DFT results

Compound  Space group  Theory  Result
(112) Ti$_{3}$Bi surface  I4/mmm, no. 139  DFT-PBEsol  workfunction 4.01 eV
Ba$_{20}$SrW$_{6}$MoO$_{42}$  R$\bar{3}$, no. 148  a learned potential, harmonic, on a structure that the potential relaxed and DFT didn't  MLIP-predicted lowest ω$_{opt}$(Γ) (< 0 if imaginary) -46 cm⁻¹; ML-potential frequency of the top Gamma-point phonon excluding the LO shift 803 cm⁻¹; lowest vibrational wavenumber among modes that double the unit cell (machine-learned force field, negative when imaginary) -58 cm⁻¹; imaginary soft-mode frequency from an ML potential (most negative value, 0 if none) -58 cm⁻¹; maximum phonon frequency (machine-learning potential) 804 cm⁻¹